[DFT-PBEsol] Cs3AgO (P63/mmc) (remark: doubtful): directionally averaged hole effective mass (harmonic mean) = 1.108 m_e
[DFT (r2SCAN)] MgBeSnPbP4 (I-4): directionally averaged hole effective mass (harmonic mean) = 0.238 m_e, polycrystalline shear modulus in the Voigt-Reuss-Hill approximation = 36.22 GPa, Hill Young's modulus EH = 91.88 GPa, elastic tensor component C11 = 94.70 GPa, elastic tensor component C12 = 51.18 GPa, elastic tensor component C13 = 49.08 GPa
[r2SCAN+D3(BJ)+SOC] In2Ga4Te5Se (Cm), atomically thin sheet, 1-layer-thick film: directionally averaged hole effective mass (harmonic mean) = 0.324 m_e
[rVV10] Hf4S7Se (Cm), atomically thin sheet, 2-layer-thick film: directionally averaged hole effective mass (harmonic mean) = 0.248 m_e
[DFT (r2SCAN)] AgZnPS2O2 (C2): directionally averaged hole effective mass (harmonic mean) = 0.904 m_e
[DFT-PBEsol] La4HfTi2O12 (R-3): directionally averaged hole effective mass (harmonic mean) = 1.183 m_e, ΔE_mix vs. R-3 La4Ti3O12 and R-3 La4Hf3O12 = 10.81 meV/atom
[DFT-PBEsol] CsTlSe2 (I4/mcm): directionally averaged hole effective mass (harmonic mean) = 0.528 m_e, polycrystalline shear modulus in the Voigt-Reuss-Hill approximation = 10.02 GPa, Hill Young's modulus EH = 25.62 GPa, elastic tensor component C11 = 33.22 GPa, elastic tensor component C12 = 9.71 GPa, elastic tensor component C13 = 7.68 GPa
[DFT (r2SCAN)] RbAlSe2 (C2/c): directionally averaged hole effective mass (harmonic mean) = 1.255 m_e, median optical transition energy = 6.896 eV